DFT results

reconstructed amorphous Al2O3 with F, one impact of a neutral 25 eV Ar atom, normal-incidence trajectory aimed 0.1 Å off the highest atom (F), 0.07 Å from F at height 1.3 Å above the top and 0.98 Å from top-level Al, slab at 0 K by RPBE on r2SCAN geometries (remark: not checked against measurements; one trajectory, not a mean; a learned potential made the glass) => lasting change in total energy on going from the undisturbed target and free incident particle to the relaxed target plus any departed particles at rest 1.48 eV
clean W(100) surface, one impact of a neutral 15 eV He atom, normal incidence, impact parameters 1.16 Å and 1.63 Å to two topmost W atoms, T = 0 K by PBEsol on r2SCAN geometries (remark: not checked against measurements; one trajectory, not a mean; too near zero to tell its sign) => lasting change in total energy on going from the undisturbed target and free incident particle to the relaxed target plus any departed particles at rest -0.11 eV
dimerized Si0.5Ge0.5(100) (2×1) with one Cl adsorbed on every dimer atom, one impact of a neutral 50 eV Kr atom, normal incidence, b(Cl) = 0.53 Å and b(Ge) = 1.22 Å, with Cl 2.0 Å above the top and Ge at it, Ts = 0 K by PBEsol on r2SCAN geometries (remark: not checked against measurements; the slab is thin for this impact; a longer run might end differently; one trajectory, not a mean) => lasting change in total energy on going from the undisturbed target and free incident particle to the relaxed target plus any departed particles at rest 4.26 eV
Si(100)-(2×1), with one Cl on each dimer atom, one impact of a neutral 25 eV Xe atom, incident along the normal, on a line that passes 1.91 Å from Si 1.2 Å below the top and 0.14 Å from Si 2.5 Å below the top, slab at 0 K by DFT-r2SCAN (remark: not checked against measurements; not converged with the k-mesh; a longer run might end differently; one trajectory, not a mean) => lasting energy change of the relaxed slab holding the Xe and whatever left it, at rest, relative to the untouched slab and the free projectile 8.04 eV
free monolayer of h-BN, one impact of a neutral 5 eV O atom, incident along the normal, on a line that passes 0.71 Å from B at the top and 0.73 Å from N at the top, slab at 0 K by DFT-r2SCAN (remark: not checked against measurements; one trajectory, not a mean) => lasting energy change of the relaxed slab holding the O and whatever left it, at rest, relative to the untouched slab and the free projectile -1.25 eV